S on O's site in monoclinic HfO2 in P21/c (on the O site with 3 Hf neighbours at a mean 2.08 Å, net spin 1 μB at charge +5 and 0 μB at charge +4) was studied in HISS (remark: it has rearranged away from the named sites; one charge is never the lowest (negative U); the same atoms are lower as another defect; an unsure charge correction; such values missed their lab check), where its relaxation energy (charge +5, from the geometry of charge +4) equals 1.32 eV, its Huang Rhys factor (charge +5, from the geometry of charge +4) equals 30, its effective phonon energy (charge +5, along the +5/+4 configuration coordinate) equals 38 meV, its relaxation energy (charge +4, from the geometry of charge +5) equals 1.57 eV, its Huang Rhys factor (charge +4, from the geometry of charge +5) equals 54 and its effective phonon energy (charge +4, along the +5/+4 configuration coordinate) equals 25 meV.